DFT results

| Compound | Symmetry | System | Theory | Remark | Result |
|---|---|---|---|---|---|
| SrZnSi | P6₃/mmc, no. 194 | - | DFT (r2SCAN) | - | volume 24 Å³ per atom |
| NbWSnP | Imm2, no. 44 | - | TM | - | density of states within about 0.2 eV of the Fermi level 0.267 states/eV per atom; mean Fermi velocity 4.680 10⁵ m/s |
| ScTi₃N₄ | Pm-3m, no. 221 | cell parameters taken from ScHf₃N₄ | HISS | - | calculated band gap 0.0 eV |
| Ti3Zn2Si | P4/mmm | - | DFT (LDA) | - | density of states within about 0.2 eV of the Fermi level 0.903 states/eV per atom |
| Ca₂La₄CoNi₃ | Cm, no. 8 | (001) plane strained biaxially by -1% | DFT (r2SCAN) | - | longest distance from Ca to its first shell of neighbours 3.549 Å; strain normal to the (001) plane 1.237 % |
| AlSe | Fm-3m | - | PBEsol+SOC | - | density of states within about 0.2 eV of the Fermi level 0.453 states/eV per atom; mean Fermi velocity 8.673 10⁵ m/s |
| V₃Mo | Fm-3m, no. 225 | - | LAK | - | volume 14 Å³ per atom |
| 2H-YCuO2 | P63/mmc | -0.5% biaxial strain in the (0001) plane | DFT-PBEsol | - | static dielectric constant 11 |
| cubic double perovskite Ba₂LuBiO₆ | - | - | DFT (r2SCAN) | - | static dielectric constant 30 |
| TaV₂Mo₅ | I4/mmm, no. 139 | - | r2SCAN+SOC | - | density of states within about 0.2 eV of the Fermi level 0.508 states/eV per atom |
| VCu | P4/mmm, no. 123 | cell parameters taken from VPt | hybrid DFT (HSE06) | - | calculated band gap 0.0 eV |
| Ag2CuAsO4 | P1 | - | SevenNet-0 (machine-learned potential) | - | lowest optical phonon at the zone centre (negative if imaginary) 41.83 cm⁻¹ |
| Mg3RhGa2 | Immm | - | MACE-MPA-0 (machine-learned potential) | doubtful: it relaxed to a cell whose proportions differ from the given one's by over 8% | formation energy -0.3 eV per atom |
| Lu₂BiSbO₆ | R3, no. 146 | (0001) plane strained biaxially by +0.5% | SCAN0 | - | calculated smallest direct gap 5.240 eV |
| Pt₂ZnGa₂ | P-3m1, no. 164 | - | WC | without LO-TO splitting | highest zone-center phonon frequency 224 cm⁻¹ |
| BaPdP | P63/mmc | - | PET-OMAD-S (machine-learned potential) | - | formation energy -0.9 eV per atom |
| Sc3NiGa2Al3 | P-62m | - | DFT (r2SCAN) | - | resistivity at 300 K 30 μΩ cm |
| NbV2SiC4 | P3m1 | - | DFT (r2SCAN) | - | density of states within about 0.2 eV of the Fermi level 0.581 states/eV per atom |
| MgCd5S6 | Cm | -1.2% biaxial strain in the (010) plane | hybrid DFT (HSE06) | - | calculated smallest direct gap 2.436 eV |
| LiFeF₄ | Cmmm, no. 65 | ε_[100] = +0.8%, uniaxial | hybrid DFT (HSE06) | - | longest distance from Fe to its first shell of neighbours 1.983 Å; mean transverse strain -0.170 % |
| ordered Sn₀.₁₂₅Ge₀.₂₅Si₀.₆₂₅ | Pmm2, no. 25 | - | MVS | - | calculated band gap 0.7 eV |
| ordered PbGe₁.₅Si₁.₅ | Amm2, no. 38 | - | DFT (r2SCAN) | - | density of states within about 0.4 eV of the Fermi level 0.060 states/eV per atom; highest zone-centre vibration of the computed cell 350.3 cm⁻¹ |
| InAl₂GaAsBi₃ | Pm, no. 6 | at a pressure of 1 GPa | PET-MAD-S 1.6 (machine-learned potential) | - | lowest optical phonon at the zone centre (negative if imaginary) 25.73 cm⁻¹ |
| Ca6ZrS8 | Fm-3m | - | PET-OMat-S (machine-learned potential) | - | lowest optical phonon at the zone centre (negative if imaginary) 102.5 cm⁻¹; mean lattice thermal conductivity at 300 K 4.919 W/(m K); mean lattice thermal conductivity at 300 K with a single isotope of each element 4.997 W/(m K) |